Simulation summary

Calculations on the recoil ejection of HfCl2 from the surface of reconstructed clean monoclinic HfO2(001) in which each replaced O then gave way to 2 Cl, at 2.8 per nm² (whole-group outward normal kick of HfCl2 (shared ligands counted), surface bonds 3 Hf-O + 2 Cl-Hf, Hf depth 2.27 Å below the highest atom, 1.06 nm² cell at 0 K) with r2SCAN+rVV10 on r2SCAN geometries (remark: not checked against measurements) yield a frozen-atom removal energy (to take neutral HfCl2 far away with every atom frozen) of 15.46 eV.
Calculations on the recoil ejection of SiCl2 from the surface of initially bare Si(100), with buckled dimers (p(2×2)), then modified (added Cl: 8.5 per nm²) (kick along the outward normal to the group SiCl2 as a whole, which has 2 Si-Si bonds to the surface and whose Si lies 3.57 Å below the highest atom, 1.18 nm² cell at 0 K) with DFT (r2SCAN) (remark: this method missed its lab check on differences between elements' cohesive energies) yield a frozen-atom removal energy (to take neutral SiCl2 far away with every atom frozen) of 3.75 eV.
With RPBE on r2SCAN geometries, we obtain for the recoil ejection of TiCl from the surface of pristine TiN(100) after an uptake of 11.2 Cl atoms nm⁻² (kick away from the surface along its normal, on TiCl as a whole, 1 Ti-N and 4 Ti-Cl anchoring bonds, Ti 2.28 Å below the topmost atom, 0.71 nm² cell, 0 K) (remark: not checked against measurements) a frozen-atom removal energy (to take neutral TiCl far away with every atom frozen) of 7.45 eV.